Simulation summary

According to r²SCAN+rVV10, potassium thiotellurite (No. 14) has a splitting of the top two valence bands of 0.00 eV.
According to r²SCAN, LiMo2SbO8 (No. 15) has a splitting of the top two valence bands of 0.87 eV.
At the r²SCAN+rVV10 level, C18H10Cl2N2O (No. 2) shows a splitting of the top two valence bands of 0.13 eV.
According to r²SCAN, copper(I) tetrachloroaluminate (No. 112) has a splitting of the top two valence bands of 0.00 eV.
At the r²SCAN level, MgZnSeS (No. 156) shows a splitting of the top two valence bands of 0.00 eV.
According to r²SCAN, Cs3LaAc2O6 (cesium lanthanum actinium oxide) (No. 12) has a splitting of the top two valence bands of 0.05 eV.
According to r²SCAN+rVV10, C12H15N5O3 (No. 2) has a splitting of the top two valence bands of 0.12 eV.
At the r²SCAN+rVV10 level, Cs2SnP2 (cesium tin phosphide) (No. 72) shows a splitting of the top two valence bands of 0.26 eV.
According to r²SCAN+rVV10, SrCuScTe3 (strontium copper scandium telluride) (No. 11) has a splitting of the top two valence bands of 0.18 eV.
At the r²SCAN+rVV10 level, Tl3BiCl6 (thallium bismuth chloride) (No. 84) shows a splitting of the top two valence bands of 0.27 eV.
At the r²SCAN+rVV10 level, Tl3AlCl6 (thallium aluminum chloride) (No. 36) shows a splitting of the top two valence bands of 0.00 eV.
According to r²SCAN+rVV10, C16H20N2O (No. 5) has a splitting of the top two valence bands of 0.00 eV.
According to r²SCAN+rVV10, SrCaSn2S4 (P2/m) has a splitting of the top two valence bands of 0.66 eV.
At the r²SCAN+rVV10 level, In2SnBr6 (indium tin bromide) (No. 146) shows a splitting of the top two valence bands of 0.45 eV.
At the r²SCAN+rVV10 level, chalcopyrite cadmium tin phosphide (No. 122) shows a splitting of the top two valence bands of 0.05 eV.
At the r²SCAN level, Cu2ZnO4 (copper zinc oxide) (No. 88) shows a splitting of the top two valence bands of 0.02 eV.
At the r²SCAN+rVV10 level, C9H12N2O3 (No. 2) shows a splitting of the top two valence bands of 0.11 eV.
At the r²SCAN+rVV10 level, C7H10F6O4 (No. 15) shows a splitting of the top two valence bands of 0.00 eV.
At the r²SCAN level, PZT 60/40 (No. 160) shows a splitting of the top two valence bands of 0.31 eV.
According to r²SCAN+rVV10, C4H11BBrF4N (P21/m) has a splitting of the top two valence bands of 0.39 eV.
According to r²SCAN, RuAsTe (No. 4) has a splitting of the top two valence bands of 0.17 eV.
At the r²SCAN+rVV10 level, Ra3SrSe4 (radium strontium selenide) (No. 65) shows a splitting of the top two valence bands of 0.00 eV.
At the r²SCAN+rVV10 level, Cs2CuH3 (P63/mmc) shows a splitting of the top two valence bands of 0.18 eV.
According to r²SCAN, lanthanum tetraphosphate (No. 15) has a splitting of the top two valence bands of 0.00 eV.
According to r²SCAN, CeTiO4 (P2/c) has a splitting of the top two valence bands of 0.22 eV.
At the r²SCAN+rVV10 level, Ga2Te2S (No. 9) shows a splitting of the top two valence bands of 0.01 eV.
At the r²SCAN level, YSc2IO8 (No. 65) shows a splitting of the top two valence bands of 0.01 eV.
According to r²SCAN+rVV10, Pb2GeBr6 (P-31m) has a splitting of the top two valence bands of 0.24 eV.
According to r²SCAN+rVV10, NaInGa2Cl8 (sodium indium gallium chloride) (No. 147) has a splitting of the top two valence bands of 0.36 eV.
At the r²SCAN+rVV10 level, C7H13N3 (No. 2) shows a splitting of the top two valence bands of 0.12 eV.
According to r²SCAN, Na5TaO5 (sodium tantalum oxide) (No. 15) has a splitting of the top two valence bands of 0.00 eV.
At the r²SCAN level, PbHfGeO5 (No. 15) shows a splitting of the top two valence bands of 0.69 eV.